First-principles data

1. cobalt metal, (001)-cut slab, ca. 12 Å thick, outermost cobalt exchanged for iron: PW91 net magnetic moment 1.94 μB/atom
2. hexagonal La6O12TiV (P-62m): WC net magnetic moment 0.12 μB/atom
3. RhCo (P-6m2), (11-20) surface, 8.0 Å film: DFT (PBE) net magnetic moment 1.34 μB/atom
4. TiCo (Pm-3m), (110) surface, 6.2 Å film: DFT-LDA (remark: doubtful) net magnetic moment 0.00 μB/atom
5. tetragonal CrN5Ti3Zr (110) (I4mm), 6.4 Å thick layer: DFT (r2SCAN) net magnetic moment 0.28 μB/atom
6. B2 iron monoaluminide (110), 10.2 Å thick layer: DFT-LDA net magnetic moment 0.60 μB/atom
7. rhombohedral cobalt monoaluminide (10-10) (R-3m), 6.3 Å thick layer: DFT-LDA net magnetic moment 0.25 μB/atom
8. vanadium monophosphide, (10-10)-cut slab, ca. 8 Å thick, outermost phosphorus exchanged for arsenic: DFT-LDA (remark: doubtful) net magnetic moment 0.00 μB/atom
9. trigonal Ag4CoCu8Ni3 (P3m1): DFT (PBEsol) net magnetic moment 0.17 μB/atom
10. MnZnBr4 (P2/m): DFT-LDA net magnetic moment 0.83 μB/atom
11. B20 manganese silicide: DFT-LDA net magnetic moment 0.35 μB/atom; vs measured: saturation moment per atom 0.2 μB (below Curie temperature)
12. half-Heusler FeSbTi (110), 8.3 Å thick layer: DFT (PBEsol) net magnetic moment 0.31 μB/atom